DFT results

Calculations on the reaction CuI2* → Cu vacancy + CuI2(g) at a top Cu atom (originally bonded to 4 Cl) on (001) CuCl2 (cell area 1.67 nm²) with r2SCAN+rVV10 (remark: not checked against measurements; a lower magnetic state may exist) yield an etch product desorption energy of 3.05 eV.
With rev-vdW-DF2//r2SCAN+rVV10, we obtain for the reaction HfCl4* → Hf vacancy + HfCl4(g) at a top Hf atom (originally bonded to already come out onto the surface, 6.3 Å from its site, and has 6 F) on fluorinated monoclinic HfO2(-111) surface at a F coverage of 18.3 nm⁻² (after surface restructuring, in a cell of 1.31 nm²) (remark: not checked against measurements; a state may be metastable; includes a rearrangement of the surface; the surface has many rebuilt forms, and lower ones may exist; the surface is metastable, as it has a lower form) an etch product desorption energy of 1.73 eV.
Calculations on the reaction InCl3(CO)2* + 3 H* (on O) → In vacancy holding 3 H + InCl3(CO)2(g) at a top In atom (originally bonded to 5 O) on clean (111) surface of bixbyite In2O3 (cell area 1.78 nm²) with rev-vdW-DF2//r2SCAN+rVV10 (remark: not checked against measurements; a state may be metastable) yield an etch product desorption energy of 2.03 eV.
With rev-vdW-DF2//r2SCAN+rVV10, we obtain for the reaction Hf(hfac)2* + 2 F* → Hf vacancy + HfF2(hfac)2(g) at a top Hf atom (originally bonded to 5 F and 1 O) on a-HfO2 surface, F surface density 6.7 nm⁻² (cell area 1.19 nm²) (remark: not checked against measurements; crowded by its periodic images; one patch of a glass that a learned potential made; the surface is metastable, as it has a lower form) an etch product desorption energy of 3.36 eV.
With ωB97M-V//r2SCAN+rVV10, we obtain for the reaction Ca(acac)* + F* → Ca vacancy + CaF(acac)(g) at a top Ca atom (originally bonded to 7 F) on (111) CaF2 (cell area 1.52 nm²) (remark: not checked against measurements) an etch product desorption energy of 5.52 eV.
With rev-vdW-DF2//r2SCAN+rVV10, we obtain for the reaction In(Me2amd)2* + F* → In vacancy + InF(Me2amd)2(g) (Me2amd = N,N'-dimethylacetamidinate) at a top In atom (originally bonded to 6 F) on (01-12) InF3 (cell area 1.17 nm²) (remark: not checked against measurements; a state may be metastable) an etch product desorption energy of 3.44 eV.
Calculations on the reaction La(OiPr)2* + F* → La vacancy + LaF(OiPr)2(g) at a top La atom (originally bonded to 9 F) on (0001) LaF3 (cell area 1.33 nm²) with ωB97M-V//r2SCAN+rVV10 (remark: not checked against measurements) yield an etch product desorption energy of 7.14 eV.
With HSE06-D3(BJ)//r2SCAN+rVV10, we obtain for the reaction Hf(HCOO)4* → Hf vacancy + Hf(HCOO)4(g) at a top Hf atom (originally bonded to 6 F) on amorphous form of HfF4 (cell area 1.39 nm²) (remark: not checked against measurements; one site of one small amorphous model) an etch product desorption energy of 3.87 eV.
With r2SCAN+rVV10, we obtain for the reaction Ni(HCOO)2* + 2 H* (on O) → Ni vacancy holding 2 H + Ni(HCOO)2(g) at a top Ni atom (originally bonded to 5 O) on bare NiO(100) (1.38 nm² cell) (remark: not checked against measurements; another spin state is close in energy) an etch product desorption energy of 3.41 eV.
With RPBE//r2SCAN+rVV10, we obtain for the reaction Ga(CH3COO)3* + 3 H* (on O) → Ga vacancy holding 3 H + Ga(CH3COO)3(g) at a top Ga atom (originally bonded to 3 O) on bare beta-Ga2O3(010) (cell area 1.37 nm²) (remark: not checked against measurements; a state may be metastable; the surface is metastable, as it has a lower form) an etch product desorption energy of 2.07 eV.
With RPBE//r2SCAN+rVV10, we obtain for the reaction Al(NMe2)2* + F* → AlF(NMe2)2(g) at the added Al atom (originally bonded to 5 F) on α-AlF3(01-12) with one extra AlF3 formula unit (cell area 1.92 nm²) (remark: not checked against measurements) an etch product desorption energy of 1.51 eV.
With HSE06-D3(BJ)//r2SCAN+rVV10, we obtain for the reaction Zr(PMe3)* + 4 F* → ZrF4(PMe3)(g) at the added Zr atom (originally bonded to 6 F) on β-ZrF4(100) with one added ZrF4 unit (1.54 nm² cell) (remark: not checked against measurements; a state may be metastable) an etch product desorption energy of 2.25 eV.
Calculations on the reaction Ni(acac)* + Cl* → NiCl(acac)(g) at the added Ni atom (originally bonded to 4 Cl) on NiCl2(10-14) with one added NiCl2 unit (1.44 nm² cell) with rev-vdW-DF2//r2SCAN+rVV10 (remark: not checked against measurements) yield an etch product desorption energy of 1.48 eV.
Calculations on the reaction Sr(py)* + 2 F* → Sr vacancy + SrF2(py)(g) (py = pyridine) at a top Sr atom (originally bonded to 7 F) on (111) SrF2 (cell area 1.29 nm²) with HSE06-D3(BJ)//r2SCAN+rVV10 (remark: not checked against measurements) yield an etch product desorption energy of 6.38 eV.
With ωB97M-V//r2SCAN+rVV10, we obtain for the reaction Al(NH3)* + 3 F* → Al vacancy + AlF3(NH3)(g) at a top Al atom (originally bonded to 2 O and 2 F) on a-Al2O3 surface, F surface density 7.2 nm⁻² (cell area 1.11 nm²) (remark: not checked against measurements; a state may be metastable; one patch of a glass that a learned potential made; the surface is metastable, as it has a lower form) an etch product desorption energy of 2.57 eV.
Calculations on the reaction Hf(hfac)4* → Hf(hfac)4(g) at the added Hf atom (originally bonded to 6 F) on HfF4(100) with a single HfF4 unit added (cell area 1.52 nm²) with ωB97M-V//r2SCAN+rVV10 (remark: not checked against measurements; crowded by its periodic images) yield an etch product desorption energy of 2.15 eV.
With HSE06-D3(BJ)//r2SCAN+rVV10, we obtain for the reaction Y(acac)3* → Y vacancy + Y(acac)3(g) at a top Y atom (originally bonded to 8 F) on (010) YF3 (cell area 1.66 nm²) (remark: not checked against measurements; a state may be metastable) an etch product desorption energy of 4.18 eV.
With r2SCAN+rVV10, we obtain for the reaction Ga(CH3)3* → Ga vacancy + Ga(CH3)3(g) at a top Ga atom (originally bonded to 6 F) on six-coordinated surface site of GaF3(01-12) (cell area 2.01 nm²) (remark: not checked against measurements; a state may be metastable) an etch product desorption energy of 3.15 eV.
With HSE06-D3(BJ)//r2SCAN+rVV10, we obtain for the reaction Pd(NH3)* + 2 Cl* → Pd vacancy + PdCl2(NH3)(g) at a top Pd atom (originally bonded to 4 Cl) on α-PdCl2 (110) (cell area 1.55 nm²) (remark: not checked against measurements) an etch product desorption energy of 4.29 eV.
With rev-vdW-DF2//r2SCAN+rVV10, we obtain for the reaction Zn(acnac)2* + 2 H* (on O) → Zn vacancy holding 2 H + Zn(acnac)2(g) (acnac = 4-iminopent-2-en-2-olate) at a top Zn atom (originally bonded to 3 O) on clean wurtzite ZnO(10-10) surface (cell area 1.34 nm²) (remark: not checked against measurements; a state may be metastable; crowded by its periodic images) an etch product desorption energy of 2.79 eV.
With HSE06-D3(BJ)//r2SCAN+rVV10, we obtain for the reaction Mg(NH3)2* + 2 Cl* → Mg vacancy + MgCl2(NH3)2(g) at a top Mg atom (originally bonded to 5 Cl) on MgCl2(10-14) (1.56 nm² cell) (remark: not checked against measurements; a state may be metastable) an etch product desorption energy of 2.94 eV.
Calculations on the reaction Sc(CH3)* + 2 F* → Sc vacancy + ScF2(CH3)(g) at a top Sc atom (originally bonded to 6 F) on ScF3(100) at its sixfold site (1.62 nm² cell) with ωB97M-V//r2SCAN+rVV10 (remark: not checked against measurements; includes a rearrangement of the surface; the vacancy's form may be peculiar to r2SCAN+rVV10) yield an etch product desorption energy of 4.55 eV.
With rev-vdW-DF2//r2SCAN+rVV10, we obtain for the reaction Co(PF3)2* → Co(PF3)2(g) at the added Co atom (originally bonded to 3 Co) on Co(0001) (one adatom) (cell area 1.31 nm²) (remark: not checked against measurements; a state may be metastable) an etch product desorption energy of 3.40 eV.
Calculations on the reaction Mn(PMe3)* + 2 Cl* → Mn vacancy + MnCl2(PMe3)(g) at a top Mn atom (originally bonded to 5 Cl) on (10-14) MnCl2 (cell area 1.58 nm²) with r2SCAN+rVV10 (remark: not checked against measurements) yield an etch product desorption energy of 2.91 eV.
Calculations on the reaction Fe(PMe3)* + 2 Cl* → Fe vacancy + FeCl2(PMe3)(g) at a top Fe atom (originally bonded to 5 Cl) on (10-14) FeCl2 (cell area 1.50 nm²) with RPBE//r2SCAN+rVV10 (remark: not checked against measurements; includes a rearrangement of the surface; its electronic state is in doubt; the vacancy's form may be peculiar to r2SCAN+rVV10) yield an etch product desorption energy of -0.32 eV.
With RPBE//r2SCAN+rVV10, we obtain for the reaction Rh(acac)2* → Rh(acac)2(g) at the added Rh atom (originally bonded to 3 Rh) on Rh(111) (one adatom) (cell area 1.55 nm²) (remark: not checked against measurements; its electronic state is in doubt; r2SCAN+rVV10's magnetism here may be an artefact) an etch product desorption energy of -0.08 eV.
With r2SCAN+rVV10, we obtain for the reaction Zn(NMe2)* + F* → Zn vacancy + ZnF(NMe2)(g) at a top Zn atom (originally bonded to 5 F) on ZnF2(110) (1.65 nm² cell) (remark: not checked against measurements) an etch product desorption energy of 3.63 eV.
Calculations on the reaction AlH3* → Al vacancy + AlH3(g) at a top Al atom (originally bonded to 4 F and 2 O) on amorphous form of AlOF (after surface restructuring, in a cell of 1.39 nm²) with HSE06-D3(BJ)//r2SCAN+rVV10 (remark: not checked against measurements; a state may be metastable; one site of one small amorphous model) yield an etch product desorption energy of 3.15 eV.
Calculations on the reaction LaI* + 2 Cl* → La vacancy + LaCl2I(g) at a top La atom (originally bonded to 8 Cl) on (10-10) LaCl3 (cell area 1.96 nm²) with r2SCAN+rVV10 (remark: not checked against measurements) yield an etch product desorption energy of 5.00 eV.
With ωB97M-V//r2SCAN+rVV10, we obtain for the reaction Sn(acac)4* → Sn vacancy + Sn(acac)4(g) at a top Sn atom (originally bonded to 6 F) on (001) SnF4 (cell area 1.65 nm²) (remark: not checked against measurements; a state is an ion pair, not a neutral adsorbed molecule; a state may be metastable; crowded by its periodic images) an etch product desorption energy of 4.39 eV.